We ran PET-OMat-S (machine-learned potential) on HgMgLiSb (space group F4̄3m) (remark: without LO-TO splitting) and found that its highest zone-center phonon is 202 cm-1.